Computed values

We ran LAK on the (001) surface plane of rock salt LiCl [Fm3̄m] (d_slab = 15.4 Å) (remark: doubtful: it includes the strain energy of another functional's geometry) and found that its specific surface energy is 0.22 J/m2. When the (100) surface plane of ordered Ge₀.₅Si₀.₅O₂ [Pmn2₁] (d_slab = 4.2 Å) is calculated with rigid-ion Morse (force field), the specific surface energy is 2.67 J/m2.